Calculated properties

- Nb3Co3Ge2Si in P-62m, hexagonal: PBE total magnetic moment per atom 0.2 μB per atom
- (0001)-oriented hexagonal close-packed Pb surface, 17.5-Å-thick slab: r2SCAN average DOS within approximately ±0.2 eV of the Fermi level 0.493 states/eV per atom
- YSc3Al2N6 in Pm: r2SCAN mass per unit volume 4.301 g/cm^3, average nearest-neighbor distance 2.030 Å, unit-cell parameter a 5.538 Å, lattice parameter b 3.161 Å, lattice constant c 7.985 Å, angle between the a and c axes of the conventional cell 92.03 °
- aluminum tantalum oxide (AlTaO4) in I41md, tetragonal, Si-on-Al substitution (SiAl), on 1 of 6 sublattice sites: revPBE (remark: doubtful) total spin moment per cell 0.111 Bohr magnetons, highest spin magnetic moment among all atomic sites 0.067 Bohr magnetons
- (1 1 0)-oriented ordered Sn0.5Si0.5O2 surface in C2221, orthorhombic, 5.1-Å-thick slab: HSE06@PBE E_vac − E_CBM 5.1 eV
- (0 0 1)-oriented pyrite-type PdAs2 surface, 9.0-Å-thick slab: optB88-vdW electron work function 5.1 eV
- FeGe2TaO6 in Fm-3m: RPBE highest spin magnetic moment among all atomic sites 0.910 Bohr magnetons
- In, thin film exposing the (001) face, ~12 Å thick, outermost In replaced by Ti: PBE spin polarisation near the Fermi level 30.61 %
- Pt-Pb compound PtPb4 in Ccce, orthorhombic: optB88-vdW average DOS within approximately ±0.2 eV of the Fermi level 0.478 states/eV per atom
- magnesium platinum oxide (MgPtO2) in R-3m, rhombohedral, (11-20) surface, 7.4-Å-thick slab: WC (remark: doubtful: it includes the strain energy of another functional's geometry) specific surface energy 1.1 J/m^2
- (11-20)-oriented ordered CdS0.8Te0.2 surface in R3m, rhombohedral, 4.2-Å-thick slab: PBEsol E_vac − E_CBM 3.7 eV
- CSi7 in P-4m2, tetragonal: PBE average DOS within approximately ±0.4 eV of the Fermi level 0.069 states/eV per atom